DFT results

Crystal  Space group  System  Functional  Remark  Result
h-BN  P63/mmc  As on B's site, in the growth that favours it most, with chemical potentials relative to the elements of 0 eV for As and -1.77 eV for B  r2SCAN+rVV10 with HSE06 band edges  not converged with the cell's size; an unsure finite-size correction; not checked against measurements  E_form at the VBM (q = +2) 2.08 eV
α-gallium(III) nitride  -  point defect Ni_Ga, charge 0, spin 3/2, about C3v symmetry, nucleus: Ga with 4 N at 1.95 Å, 5.18 Å from the atom with the most spin  HSE  -  ⁶⁹Ga quadrupole coupling constant 1.85 MHz; asymmetry parameter η 0.00; net spin within the atom's Voronoi cell -0.001 electrons
aqueous NH3OH⁺  -  singlet, protonated at O on N and amine N; ligand, in any protonation state: hydroxylamine  B3LYP-D4/C-PCM with no outer waters  -  O–H distance for the bond involving the most positive hydrogen atom 0.978 Å; vibrational zero-point energy 142.6 kJ/mol
dissociative electron ionisation of an isolated ReCl molecule (products: Re, Cl⁺, 2 e⁻)  -  -  PBE0-D3(BJ)//ωB97X-D3(BJ)  not checked against measurements; includes a large, rough spin-orbit shift; a ground state's spin is unsure  reaction threshold energy from thermochemistry at 0 K 16.47 eV
a-GaZnO (Ga:Zn = 2:1)  -  O atom (bonded to 2 Ga and 1 Zn; 2.74 Å from the defect) at interstitial H (charge -1; as H on metal; nearest metals Ga at 1.6 Å, Ga at 2.1 Å, Ga at 2.9 Å, Zn at 3.1 Å and Zn at 3.2 Å)  r²SCAN  not checked against measurements; a learned potential made the glass; usually not the lowest form at this charge; includes a lasting rearrangement of the glass; without the cell's charged background, about 0.2 eV higher per unit of positive charge; with the core hole its sign may differ  initial-state O 1s core-level shift (CLS) from the mean O binding energy in the defect-free film -0.21 eV; initial-state ΔBE(O 1s) vs. the same atom without the defect -0.21 eV
Q³ α-cristobalite SiO₂(101) surface (4.9 SiOH nm⁻²)  -  band of the C-H stretch of CH bonded to two C and Ru (4 modes per cell) at the reacting site after the step O-H* + Ru(EtCp)(dmpd) → O-Ru(EtCp)* + Hdmpd (dmpd = 2,4-dimethylpentadienyl), cell covering 1.6 square nanometres  GGA-PBEsol  the product may have lower forms  average bond length for the stretching mode 1.093 Å
In₂O₃ with an amorphous structure  -  In atom (bonded to 5 O; 2.14 Å from the defect) at an O vacancy (charge +2; the missing O was bonded to 4 In; nearest metals In at 2.1 Å, In at 2.2 Å, In at 2.3 Å, In at 2.7 Å and In at 3.5 Å)  LAK on r2SCAN geometries  such values missed their lab check, which had only other elements; a learned potential made the glass; the structure isn't a minimum in HSE06; includes a lasting rearrangement of the glass  ¹¹⁵In C_Q -173 MHz
monoclinic hafnium dioxide  P2₁/c  point defect Pd_Hf  DD-RSH-CAM  a further charge may be stable  q_max (stable charge states) 0.00 e; lowest stable charge state -4 e
TiN(111) with a complete O monolayer at the would-be N positions and 1/3 ML of H bound to O  -  F atom (bonded to Hf) of intact adsorbed HfF4, θ = 1.08 nm⁻²  r2SCAN ΔSCF on r2SCAN+rVV10 geometries  its lab check passed, but had no case like this; an idealized termination; the hole is probably overscreened in this small cell; a charge-transfer final state, so the main line may lie higher  Fermi-referenced F 1s XPS binding energy calibrated to a single measured peak 685.33 eV
SnO₂ (space group P42/mnm) with 1.04% of the O atoms replaced by Cl (5.7×10²⁰ cm⁻³)  -  periodically arranged neutral dopants, cell fixed to the undoped r2SCAN one, site point group mm2, spin-orbit interaction omitted  TASK on r2SCAN geometries  not checked against measurements; another form is close in energy, and other methods may prefer it  Fermi level position with respect to the conduction band edge (E_F − E_c) 0.819 eV
C54-titanium disilicide  -  lattice parameters ordered a < b < c  LAK  not checked against measurements  Sharvin conductance per unit area through the (111) plane 0.645 ×10¹⁵ S/m²; orientation-averaged ballistic conductance per unit area 0.624 ×10¹⁵ S/m²
gaseous (3-dimethylaminopropyl)dimethylindium (InMe2(dmp))  -  C atom (bonded to 2 H, N and C), isolated molecule  HSE06 ΔSCF on r2SCAN+rVV10 geometries  its lab check passed, but lacked some of these elements  C 1s ionization potential (IP, relative to vacuum, aligned to one experimental line) 291.44 eV; XPS chemical shift of C 1s vs. C bonded to 4 H in CH₄(g) 0.60 eV